{"compound": "amorphous SiO2 with an amorphous HfO2 overlayer", "system": "Si atom (bonded to 4 O at 1.60 to 1.64 Å; 7.4 Å from the defect's centre; 1.5 Å into the amorphous SiO2 from the interface) at interstitial H (charge +1; 5.7 Å into the amorphous SiO2 from the interface) in a stack", "method": "r²SCAN ΔSCF on HSE06 geometries", "remark": "atoms' shifts narrowly missed their lab check; one small model of the interface; the frozen core made Si's shifts 12% too large in test molecules", "Si 2p BE shift (reference: mean peak position inside the amorphous SiO2, defect absent) [eV]": 0.04}
{"compound": "substitutional Pt at the Mo site 2.3 Å below the Mo/Si-terminated (110) surface of tetragonal MoSi2", "method": "r²SCAN+rVV10 on rescaled rev-vdW-DF2 geometries", "remark": "the same calculation in rev-vdW-DF2 missed its lab check on pure metals", "Pt-for-Mo substitution energy vs. solid platinum and molybdenum [eV]": 1.64, "energy of segregation from the corresponding site 4.6 Å deep to this site (negative if favorable) [eV]": -0.47}
{"compound": "Al(CH3)2Cl* fragmentation step giving Al(CH3)Cl* + CH3* on an Ni(111) slab", "method": "rev-vdW-DF2", "remark": "this method missed its lab check; a bond is so stretched that an adsorbate may be little more than its pieces; a pose with a barely broken bond is lower; it probably has a faster way to split; the top lies below the separated reactants or products", "E_a from the adsorbed reactant [eV]": -0.03}
{"compound": "the bcc Mo(110) / 1 atomic plane of bcc Ta(110) / bcc Mo(110) junction", "system": "listed from the bottom up, strained by up to 3.1%, close-packed rows parallel", "method": "r2SCAN meta-GGA", "remark": "this method missed its lab check; an idealized interface", "Ta/upper Mo interface work of adhesion [J m-2]": 6.09}
{"compound": "4H-SiC", "space_group": "P63mc", "system": "Cl on C's site next to interstitial H, 4H polytype, charge -1, spin 1/2, on the hexagonal site of C, about C1 symmetry, nucleus: C with 4 Si at 1.87 to 1.89 Å, 4.39 Å from the atom with the most spin", "method": "HSE06 hybrid DFT", "isotropic ¹³C hyperfine coupling constant [MHz]": 23.5, "anisotropic ¹³C HFC A_aniso (A∥ = A_iso + 2A_aniso) [MHz]": 1.37, "spin density integrated over the atom's Voronoi cell [electrons]": 0.015, "integrated s spin density inside the atomic PAW sphere [electrons]": 0.003, "integrated p spin density inside the atomic PAW sphere [electrons]": 0.007}
{"compound": "diamond cubic Si", "space_group": "Fd-3m", "system": "carbon-boron pair (C_i–B_Si), charge 0, spin 1/2, about C2v symmetry, nucleus: Si with 4 Si at 2.34 to 2.36 Å, 3.37 Å from the atom with the most spin, mean of 4 alike", "method": "HSE06 hybrid DFT", "spin density integrated over the atom's Voronoi cell [electrons]": 0.026, "integrated s spin density inside the atomic PAW sphere [electrons]": 0.003, "integrated p spin density inside the atomic PAW sphere [electrons]": 0.008, "d-projected spin magnetization within the atom's PAW sphere [electrons]": 0.001}
{"compound": "gaseous TaF4(OSiMe3)⁺", "system": "doublet, rearranged, cation of: tetrafluoro(trimethylsiloxo)tantalum", "method": "ωB97X-D3(BJ)", "ZPE [eV]": 3.358}
{"compound": "a rearranged form of bare monoclinic HfO2(001), after adsorbing 0.9 HF per nm²", "system": "1.05 nm² cell", "method": "r²SCAN+rVV10", "shift of the vacuum level from the unmodified surface, relative to the potential deep in the slab [eV]": 0.02}